Simulation summary

## CaRuO3 in I4/mcm
DFT-HSE06 results
calculated bandgap energy: 0.00 eV
measured: CaRuO3 (Pnma): band gap 0 eV (a metal, no gap)

## Ba3Ca2Au4Zn2 in P-3m1
DFT-r2SCAN results
absorption cross section per particle volume (C_abs/V) for a small sphere immersed in water, 400 to 700 nm: 45 μm²/μm³
absorption cross section per particle volume (C_abs/V) for a small sphere immersed in water, 700 to 1350 nm: 5.1 μm²/μm³